DFT results

- baddeleyite-type hafnium(IV) oxide, Cu<sub>i</sub>–Al<sub>Hf</sub> complex, charge +1, spin 1/2, about C1 symmetry, nucleus: Al with 5 O at 1.79 to 2.13 Å and 1 Cu at 2.49 Å, part of the defect, 2.49 Å from the atom with the most spin: DD-PBE0 on HSE06 geometries aluminum-27 nuclear quadrupole coupling eQV_zz/h 6.54 MHz, spin density integrated over the atom's Voronoi cell -0.004 electrons
- aluminium nitride, H<sub>i</sub>–Ti<sub>Al</sub> complex, charge -2, spin 1, about Cs symmetry, nucleus: Al with 4 N at 1.84 to 1.93 Å, 3.04 Å from the atom with the most spin, mean of 2 alike: hybrid DFT (HSE06) aluminum-27 nuclear quadrupole coupling eQV_zz/h -6.24 MHz, EFG asymmetry parameter η 0.49, spin density integrated over the atom's Voronoi cell 0.027 electrons, p-orbital spin population in the atom's PAW sphere 0.004 electrons, d-projected spin magnetization within the atom's PAW sphere 0.005 electrons
- alpha-Al2O3 [R-3c], Co on Al's site, charge -1, spin 3/2, about C3 symmetry, nucleus: Al with 6 O at 1.89 to 1.93 Å, 2.7 Å from the atom with the most spin: DD-PBE0 on HSE06 geometries aluminum-27 nuclear quadrupole coupling eQV_zz/h 1.23 MHz, spin density integrated over the atom's Voronoi cell -0.001 electrons
- ordered Hf<sub>0.5</sub>Zr<sub>0.5</sub>O<sub>2</sub> [#7], Y<sub>Hf</sub>–Al<sub>Zr</sub> complex, polar orthorhombic phase, Hf and Zr in alternate (001) planes, charge -1, spin 1/2, about C1 symmetry, nucleus: Al with 6 O at 1.92 to 2.01 Å, part of the defect, 1.92 Å from the atom with the most spin: DD-PBE0 on HSE06 geometries (remark: this charge is never the stable one) aluminum-27 nuclear quadrupole coupling eQV_zz/h 3.29 MHz, spin density integrated over the atom's Voronoi cell -0.008 electrons